Calculated properties

DyRbTe2 (space group R-3m); HSE; formation energy -1.6 eV/atom
MgLa2O4 (space group Pbam), (100) slab; r²SCAN; surface energy 0.7 J/m2
Sn2PdIr (space group P-3m1); r2SCAN+rVV10; formation energy -0.4 eV/atom
BeCaPF (space group P4/nmm); a search for surface states (r2SCAN); calculated semilocal surface band gap 1.61 eV
Ni3ZnN (space group Pm-3m); r²SCAN; formation energy -0.2 eV/atom
Ca2Sr3Ba3Na2B6N12 (space group P-1); HSE; calculated least direct gap 3.40 eV; calculated band gap with spin-orbit coupling 3.39 eV; density 3.85 g/cm³; energy above competing phases 11 meV/atom
Al16P8I13Br11 (space group P1), Te on I's site; the study of a defect in DD-RSH-CAM (with r2SCAN's lattice and size correction); defect's donor level by DD-RSH-CAM, below the conduction-band bottom 2.99 eV; defect's acceptor level by DD-RSH-CAM, above the valence-band top 1.50 eV; defect's deepest level by DD-RSH-CAM, from the nearer band edge 1.50 eV
CsLa4Al2Si8 (space group P-3m1); r²SCAN; volume 24 Å³/atom
AlCo4Fe6Mn (space group Pmm2); r²SCAN; density 7.65 g/cm³; energy above competing phases 26 meV/atom; cohesive energy 4.68 eV/atom; states at Fermi level 0.30 per eV per atom
Pd2GaSn3 (space group Pcca), (011) surface; r²SCAN; work function 4.5 eV
BeCdSe2 (space group I-42d); HSE06 with spin-orbit coupling where it matters, at 300 K; density-of-states mass of the holes in HSE06 0.65 mₑ
Ni13Sc3B2 (space group P6/mmm); r²SCAN (remark: the magnetic order is undecided); magnetic moment 0.0 μB/atom
Cu16AgLa15O48 (space group R32); r2SCAN+U; formation energy -2.1 eV/atom
PtPd2As6 (space group P2_1/c); r2SCAN+rVV10; magnetic moment 0.0 μB/atom
Pt2Os2TiHf2 (space group I4/mmm); r²SCAN; formation energy -0.8 eV/atom
InIrCo2Sc12Si2 (space group Immm); r²SCAN (remark: the magnetic order is undecided); largest atomic moment 0.73 μB; magnetisation 0.00 T; size of the spin polarisation at Fermi level 0.00 %; lead of parallel spins over the best other order -2 meV per magnetic atom
2H-carborundum (space group P6_3mc); r²SCAN (remark: no self-trapped carrier was found); hole self-trapping energy 0.00 eV
Cu3PSe3S (space group Pmn21); HSEsol; volume 19 Å³/atom
Cu3Li3P2Se8 (space group I-43m); HSE; calculated band gap 0.2 eV
Sc2CuTlSeS3 (space group P2/m); r2SCAN+rVV10; density 5.26 g/cm³; energy above competing phases 11 meV/atom; cohesive energy 4.86 eV/atom
VTiLa2O6 (space group P2_1/c), (100) slab; r²SCAN; surface energy 1.4 J/m2
zinc tin nitride (space group Pmc2_1); r²SCAN; bulk modulus 153 GPa
U3ThC4 (space group Cmmm); r²SCAN (remark: the magnetic order is undecided); magnetic moment 0.0 μB/atom
Sn2RaSe5 (space group Pbam); HSE; calculated least direct gap 0.86 eV; calculated band gap with spin-orbit coupling 0.59 eV